First-principles data

DD-r2SCAN gives Mg_{Si}–Ga_{Si} in 4H-SiC (in its lowest form at each charge) (remark: the pair may not be bound; not checked against measurements) a charge-state -2 relaxation volume, Fermi level pinned to the valence band edge of 12.4 Å³, a relaxation volume for q = -2, EF at the CBM of 11.5 Å³, a ∂E^f/∂ε_biax, (001) plane, tensile ε > 0, q = -2, EF = VBM of -339 meV/%, a dE_f/dε for uniaxial stress ∥ [100] (ε > 0 in tension, q = -2, EF = E_VBM, min. over orientations) of -140 meV/% and a max. dE_f/dε over orientations (uniaxial stress ∥ [100], tensile ε > 0, q = -2, EF = E_VBM) of -133 meV/%.